First-principles data

| crystal | system | functional | remark | s-like net spin within the atom's PAW radius [electrons] | p contribution to the atom's net spin in its projector augmented-wave (PAW) sphere [electrons] |
|---|---|---|---|---|---|
| amorphous gallium zinc oxide with an atomic Ga:Zn ratio of 1:1 | O atom (neighbours Zn at 1.89 Å (which has 3 O), Ga at 1.92 Å (4 O), Zn at 2.07 Å (4 O); 2.4 Å from the defect) at an O vacancy (charge +1; the missing O was bonded to 1 Ga and 2 Zn; nearest metals Zn at 1.7 Å, Ga at 1.9 Å, Zn at 2.1 Å, Ga at 3.1 Å and Ga at 3.4 Å) | r²SCAN | a learned potential made the glass; this form is never the stable one in HSE06 | 0.005 | 0.038 |